Computed values

| crystal | system | theory | remark | result |
|---|---|---|---|---|
| hydroxylated α-Al2O3(1-102), with 4.1 terminal OH and 4.1 bridging OH per nm², after adsorbing 6.6 HCl per nm² | 1.22 nm² surface cell | r²SCAN+rVV10 | a rebuilt layer, which a real surface needn't reach; the starting surface has a lower form | initial mean Bader charge on lifted surface Al with 3 bonds to added Cl 2.58 e; Bader charge after modification (mean), lifted surface Al bonded to 3 added Cl 2.50 e |
| restructured C54 TiSi2(001) with 15.3 O nm⁻² adsorbed on the initially bare surface | 1.57 nm² surface cell | r²SCAN+rVV10 | a rebuilt layer, which a real surface needn't reach | initial mean Bader charge on lifted surface Si with 4 bonds to added O -0.63 e; Bader charge after modification (mean), lifted surface Si bonded to 4 added O 3.33 e; d_avg of uncleaved silicon–titanium back bonds before the surface is modified (surface Si subsequently raised and coordinated by 4 added O) 2.698 Å; avg. Si–Ti backbond length, post-modification (intact bonds only, raised surface Si with 4 added O attached) 2.761 Å |
| Br adsorbed on clean GaAs(110), coverage 3.0 nm⁻² | 1.35 nm² surface cell | r²SCAN+rVV10 | a rebuilt layer, which a real surface needn't reach | pre-modification mean Bader charge of surface Ga that becomes bonded to 1 added Br 0.70 e; mean QTAIM (Bader) atomic charge of surface Ga in the modified surface, 1 added Br attached 0.84 e; ⟨d(Ga–As)⟩ of the intact back bonds before modification for surface Ga bonded to 1 of the added Br atoms 2.438 Å; average backbond length to As after the modification for surface Ga bound to 1 of the added Br (intact backbonds only) 2.430 Å |
| GaN(0001), with OH on three in four of the top Ga atoms and H2O on the rest, after adsorbing 5.7 HCl per nm² | 1.05 nm² cell | r²SCAN+rVV10 | a rebuilt layer, which a real surface needn't reach; the polar slab has an unscreened field; the starting surface has a lower form | initial mean Bader charge on lifted surface N with 2 bonds to added H -1.66 e; Bader charge after modification (mean), lifted surface N bonded to 2 added H -1.20 e; d_avg of uncleaved nitrogen–gallium back bonds before the surface is modified (surface N subsequently raised and coordinated by 2 added H) 1.945 Å; avg. N–Ga backbond length, post-modification (intact bonds only, raised surface N with 2 added H attached) 2.020 Å |
| Nb(110) surface carrying 6.5 adsorbed iodine atoms per nm², with no termination before adsorption | 0.92 nm² surface cell | r²SCAN+rVV10 | - | pre-modification mean Bader charge of surface Nb that becomes bonded to 1 added I -0.10 e; mean QTAIM (Bader) atomic charge of surface Nb in the modified surface, 1 added I attached 0.17 e; average initial length of the Nb–Nb back bonds left unbroken by the modification, for surface Nb atoms that bond to 1 added I 2.827 Å; mean d(Nb–Nb) of intact back bonds, post-modification, surface Nb with 1 added I 2.828 Å |
| a rearranged form of amorphous SiO2 with free OH, after adsorbing 4.1 HF per nm² | 1.45 nm² cell | r²SCAN+rVV10 | a rebuilt layer, which a real surface needn't reach; one patch of a glass that a learned potential made | initial mean Bader charge on lifted surface Si with 2 bonds to added F 3.35 e; Bader charge after modification (mean), lifted surface Si bonded to 2 added F 3.38 e; d_avg of uncleaved silicon–oxygen back bonds before the surface is modified (surface Si subsequently raised and coordinated by 2 added F) 1.620 Å; avg. Si–O backbond length, post-modification (intact bonds only, raised surface Si with 2 added F attached) 1.600 Å |
| (111) surface of CoSi2, terminated by a Si-Co-Si trilayer and initially bare, after adsorbing 16.4 N per square nanometre | 1.10 nm² surface cell | r²SCAN+rVV10 | a rebuilt layer, which a real surface needn't reach; r2SCAN+rVV10's magnetism here may be an artefact | pre-modification mean Bader charge of surface Si that becomes bonded to 3 added N 0.43 e; mean QTAIM (Bader) atomic charge of surface Si in the modified surface, 3 added N attached 2.44 e; ⟨d(Si–Co)⟩ of the intact back bonds before modification for surface Si bonded to 3 of the added N atoms 2.263 Å; average backbond length to Co after the modification for surface Si bound to 3 of the added N (intact backbonds only) 2.293 Å |
| initially bare tetragonal SrTiO3(001), SrO-ended, after replacing 0.8 O per nm² by 2 Br each | 1.21 nm² cell | r²SCAN+rVV10 | - | pre-modification mean Bader charge of surface Sr that becomes bonded to 1 added Br 1.61 e; mean QTAIM (Bader) atomic charge of surface Sr in the modified surface, 1 added Br attached 1.61 e; ⟨d(Sr–O)⟩ of the intact back bonds before modification for surface Sr bonded to 1 of the added Br atoms 2.667 Å; average backbond length to O after the modification for surface Sr bound to 1 of the added Br (intact backbonds only) 2.713 Å |
| β-Si3N4(10-10) with 4.5 NH2 and 4.5 NH per nm², after adsorbing 4.5 HF per nm² | 1.32 nm² cell | r²SCAN+rVV10 | - | pre-modification mean Bader charge of surface N that becomes bonded to 1 added H -1.57 e; mean QTAIM (Bader) atomic charge of surface N in the modified surface, 1 added H attached -1.12 e |
| a-Si2N2O with NH2, OH and NH at 1.7, 3.4 and 3.4 per nm² respectively, after adsorption of 5.1 HF per nm² | 1.18 nm² surface cell | r²SCAN+rVV10 | a rebuilt layer, which a real surface needn't reach; one patch of a glass that a learned potential made; the starting surface has a lower form | initial mean Bader charge on lifted surface N with 1 bonds to added H -2.02 e; Bader charge after modification (mean), lifted surface N bonded to 1 added H -1.13 e |
| slab of AlN(0001) passivated with OH on ¾ of its uppermost Al atoms and H2O on the remaining ¼, at an added HCl coverage of 8.0 per nm² | 1.00 nm² surface cell | r²SCAN+rVV10 | a rebuilt layer, which a real surface needn't reach; the polar slab has an unscreened field; the starting surface has a lower form | pre-modification mean Bader charge of surface Al that becomes bonded to 1 added Cl 2.52 e; mean QTAIM (Bader) atomic charge of surface Al in the modified surface, 1 added Cl attached 2.50 e; ⟨d(Al–N)⟩ of the intact back bonds before modification for surface Al bonded to 1 of the added Cl atoms 1.884 Å; average backbond length to N after the modification for surface Al bound to 1 of the added Cl (intact backbonds only) 1.880 Å |
| initially bare Si0.5Ge0.5(100)-p(2×2) with buckled dimers after adsorption of 13.1 H per nm² | 1.23 nm² surface cell | r²SCAN+rVV10 | a rebuilt layer, which a real surface needn't reach; one random arrangement of the alloy | initial mean Bader charge on lifted surface Si with 3 bonds to added H -0.15 e; Bader charge after modification (mean), lifted surface Si bonded to 3 added H 2.22 e; d_avg of uncleaved silicon–germanium back bonds before the surface is modified (surface Si subsequently raised and coordinated by 3 added H) 2.455 Å; avg. Si–Ge backbond length, post-modification (intact bonds only, raised surface Si with 3 added H attached) 2.384 Å |
| initially bare ZrN(100), after adsorbing 28.6 F per nm² | 0.84 nm² cell | r²SCAN+rVV10 | a rebuilt layer, which a real surface needn't reach; its electronic state is in doubt; the slab may be too thin | initial mean Bader charge on lifted surface Zr with 6 bonds to added F 1.99 e; Bader charge after modification (mean), lifted surface Zr bonded to 6 added F 2.85 e |
| Ag(111) surface carrying 13.9 adsorbed oxygen atoms per nm², with no termination before adsorption | 0.86 nm² surface cell | r²SCAN+rVV10 | a rebuilt layer, which a real surface needn't reach | pre-modification mean Bader charge of surface Ag that becomes bonded to 1 added O 0.00 e; mean QTAIM (Bader) atomic charge of surface Ag in the modified surface, 1 added O attached 0.18 e; average initial length of the Ag–Ag back bonds left unbroken by the modification, for surface Ag atoms that bond to 1 added O 2.880 Å; mean d(Ag–Ag) of intact back bonds, post-modification, surface Ag with 1 added O 2.902 Å |
| initially bare Au(100), after adsorbing 11.9 Cl per nm² | 1.34 nm² cell | r²SCAN+rVV10 | a rebuilt layer, which a real surface needn't reach | pre-modification mean Bader charge of surface Au that becomes bonded to 1 added Cl -0.05 e; mean QTAIM (Bader) atomic charge of surface Au in the modified surface, 1 added Cl attached 0.17 e; average initial length of the Au–Au back bonds left unbroken by the modification, for surface Au atoms that bond to 1 added Cl 2.890 Å; mean d(Au–Au) of intact back bonds, post-modification, surface Au with 1 added Cl 2.890 Å |
| Ru(0001), with a quarter layer of O in hcp hollows (2×2), after adsorbing 15.9 Cl per nm² | 1.01 nm² cell | r²SCAN+rVV10 | a rebuilt layer, which a real surface needn't reach | pre-modification mean Bader charge of surface Ru that becomes bonded to 1 added Cl 0.17 e; mean QTAIM (Bader) atomic charge of surface Ru in the modified surface, 1 added Cl attached 0.37 e |
| 0.8 O per nm² adsorbed on Ge(100)-(2×1) with both atoms of every dimer singly capped by Cl | 1.28 nm² surface cell | r²SCAN+rVV10 | a rebuilt layer, which a real surface needn't reach | pre-modification mean Bader charge of surface Ge that becomes bonded to 1 added O 0.52 e; mean QTAIM (Bader) atomic charge of surface Ge in the modified surface, 1 added O attached 1.14 e; average initial length of the Ge–Ge back bonds left unbroken by the modification, for surface Ge atoms that bond to 1 added O 2.448 Å; mean d(Ge–Ge) of intact back bonds, post-modification, surface Ge with 1 added O 2.437 Å |
| 4H-SiC(000-1):H (one H per top C atom) following adsorption of 3.1 HF per square nanometre | 0.98 nm² surface cell | r²SCAN+rVV10 | a rebuilt layer, which a real surface needn't reach; on the hexagonally stacked one of this polytype's two terraces | initial mean Bader charge on lifted surface Si with 3 bonds to added F 2.91 e; Bader charge after modification (mean), lifted surface Si bonded to 3 added F 3.26 e; d_avg of uncleaved silicon–carbon back bonds before the surface is modified (surface Si subsequently raised and coordinated by 3 added F) 1.873 Å; avg. Si–C backbond length, post-modification (intact bonds only, raised surface Si with 3 added F attached) 1.810 Å |
| initially unpassivated silicon (111), 2×2 adatom model with rest atoms, after adsorbing 11.7 iodine atoms per nm² | 1.53 nm² surface cell | r²SCAN+rVV10 | a rebuilt layer, which a real surface needn't reach | initial mean Bader charge on lifted surface Si with 4 bonds to added I 0.13 e; Bader charge after modification (mean), lifted surface Si bonded to 4 added I 1.25 e |
| F adsorbed on clean HfN(100), coverage 4.9 nm⁻² | 0.81 nm² surface cell | r²SCAN+rVV10 | r2SCAN+rVV10's magnetism here may be an artefact | pre-modification mean Bader charge of surface Hf that becomes bonded to 1 added F 2.04 e; mean QTAIM (Bader) atomic charge of surface Hf in the modified surface, 1 added F attached 2.40 e; ⟨d(Hf–N)⟩ of the intact back bonds before modification for surface Hf bonded to 1 of the added F atoms 2.238 Å; average backbond length to N after the modification for surface Hf bound to 1 of the added F (intact backbonds only) 2.292 Å |
| diamond(100) slab with Cl surface coverage of 15.8 atoms per square nanometre, built from the bare (2×1) surface with symmetric dimers | 1.01 nm² surface cell | r²SCAN+rVV10 | a rebuilt layer, which a real surface needn't reach; r2SCAN+rVV10's magnetism here may be an artefact | pre-modification mean Bader charge of surface C that becomes bonded to 1 added Cl 0.01 e; mean QTAIM (Bader) atomic charge of surface C in the modified surface, 1 added Cl attached 0.12 e; average initial length of the C–C back bonds left unbroken by the modification, for surface C atoms that bond to 1 added Cl 1.511 Å; mean d(C–C) of intact back bonds, post-modification, surface C with 1 added Cl 1.533 Å |
| initially bare monoclinic WO3 (001) surface at a HBr coverage of 5.5 nm⁻² | 1.08 nm² surface cell | r²SCAN+rVV10 | - | pre-modification mean Bader charge of surface W that becomes bonded to 1 added Br 3.12 e; mean QTAIM (Bader) atomic charge of surface W in the modified surface, 1 added Br attached 3.06 e; ⟨d(W–O)⟩ of the intact back bonds before modification for surface W bonded to 1 of the added Br atoms 1.903 Å; average backbond length to O after the modification for surface W bound to 1 of the added Br (intact backbonds only) 1.891 Å |
| I adsorbed on clean InP(110), coverage 1.4 nm⁻² | 1.47 nm² surface cell | r²SCAN+rVV10 | - | pre-modification mean Bader charge of surface P that becomes bonded to 1 added I -0.82 e; mean QTAIM (Bader) atomic charge of surface P in the modified surface, 1 added I attached -0.55 e; ⟨d(P–In)⟩ of the intact back bonds before modification for surface P bonded to 1 of the added I atoms 2.528 Å; average backbond length to In after the modification for surface P bound to 1 of the added I (intact backbonds only) 2.598 Å |
| Co(0001) surface carrying 19.0 adsorbed chlorine atoms per nm², with no termination before adsorption | 0.63 nm² surface cell | r²SCAN+rVV10 | a lower structure may exist; a rebuilt layer, which a real surface needn't reach | pre-modification mean Bader charge of surface Co that becomes bonded to 2 added Cl -0.02 e; mean QTAIM (Bader) atomic charge of surface Co in the modified surface, 2 added Cl attached 0.34 e; average initial length of the Co–Co back bonds left unbroken by the modification, for surface Co atoms that bond to 2 added Cl 2.439 Å; mean d(Co–Co) of intact back bonds, post-modification, surface Co with 2 added Cl 2.489 Å |
| HF/hydroxylated β-Ga2O3(010) (HF coverage 5.8 nm⁻², initial terminal OH 5.8 nm⁻², initial bridging OH 5.8 nm⁻²) | 1.37 nm² surface cell | r²SCAN+rVV10 | the starting surface has a lower form | initial mean Bader charge on lifted surface O with 1 bonds to added H -1.26 e; Bader charge after modification (mean), lifted surface O bonded to 1 added H -1.21 e |
| Cu(100) surface carrying 7.9 adsorbed sulfur atoms per nm², with no termination before adsorption | 1.01 nm² surface cell | r²SCAN+rVV10 | - | pre-modification mean Bader charge of surface Cu that becomes bonded to 2 added S -0.02 e; mean QTAIM (Bader) atomic charge of surface Cu in the modified surface, 2 added S attached 0.28 e; average initial length of the Cu–Cu back bonds left unbroken by the modification, for surface Cu atoms that bond to 2 added S 2.499 Å; mean d(Cu–Cu) of intact back bonds, post-modification, surface Cu with 2 added S 2.529 Å |
| initially bare rutile GeO2(110), after replacing 5.6 O per nm² by S | 1.07 nm² surface cell | r²SCAN+rVV10 | a rebuilt layer, which a real surface needn't reach; sensitive to the slab's thickness | initial mean Bader charge on lifted surface Ge with 2 bonds to added S 2.56 e; Bader charge after modification (mean), lifted surface Ge bonded to 2 added S 1.46 e |